Simulation summary

WO3 (P21/c), Si on W's site; DD-RSH-CAM (remark: this charge state isn't settled); distance from the Si atom to its nearest neighbour, O (charge +2) 1.59 Å; displacement of the Si atom from the lattice site (charge +2) 0.80 Å; distance from the Si atom to its nearest neighbour, O (charge -2) 1.62 Å; displacement of the Si atom from the lattice site (charge -2) 0.13 Å
the gas-phase dissociation Mo(CO)2⁻ → Mo(CO)⁻ + CO; ωB97M-V//ωB97X-D3(BJ) (remark: not checked against measurements; unsure, as CCSD(T) disagrees; a ground state's spin is unsure; spin-contaminated); dissociation energy at 0 K 1.81 eV